First-principles data

Compound	Space group	Case	Method	Remark	Surface energy [J/m2]
SnTe2	P-3m1	(10-11) surface, 9.3 Å film	PET-OMat-S (machine-learned potential)	-	0.32
(010) Ag2GeSSe2 surface	Cmc21, No. 36	3.6 Å thick	r²SCAN	-	0.23
TiTaSb	I4/mmm	(100) surface, 6.0 Å film	GGA-PBEsol	-	1.87
(010) BiAgBaSe3 surface	P21/m, No. 11	4.3 Å thick	WC	doubtful: it includes the strain energy of another functional's geometry	0.49
(11-20) Zn2HgSe2Te surface	P3m1, No. 156	6.3 Å thick	MS0	doubtful: it includes the strain energy of another functional's geometry	0.26
Na3Bi	P-3c1	(0001) surface, 14.4 Å film	r²SCAN	-	0.28
B2PSb	R3m	(11-20) surface, 6.9 Å film	rSCAN	doubtful: it includes the strain energy of another functional's geometry	1.19
(110) FeTaZr2 surface	P4mm, No. 99	4.4 Å thick	HSE	doubtful: it includes the strain energy of another functional's geometry	1.77
(100) Cu8Pd surface	I4/mmm, No. 139	3.8 Å thick	SevenNet-0 (machine-learned potential)	-	1.58
Ca6ZnAl	I4/mmm	(100) surface, 13.2 Å film	r²SCAN+rVV10	doubtful: it includes the strain energy of another functional's geometry	0.67
(001) AuLaS2 surface	Pmma, No. 51	17.3 Å thick	r²SCAN+rVV10+SOC	doubtful: it includes the strain energy of another functional's geometry	0.48
(100) Ag4AuPd surface	C2/m, No. 12	12.8 Å thick	AM05	doubtful: it includes the strain energy of another functional's geometry	1.28
(110) IrTaGe surface	F-43m, No. 216	6.3 Å thick	PET-MAD-S 1.6 (machine-learned potential)	-	2.38
(010) GaIn2Mg3 surface	Cmmm, No. 65	6.8 Å thick	r²SCAN	-	0.70
(100) AuV5 surface	Cmmm, No. 65	8.7 Å thick	r²SCAN+SOC	doubtful: it includes the strain energy of another functional's geometry	2.55
(11-20) ordered AlP0.5As0.5 surface	P-6m2, No. 187	9.1 Å thick	PBEsol+D3(BJ)	doubtful: it includes the strain energy of another functional's geometry	0.98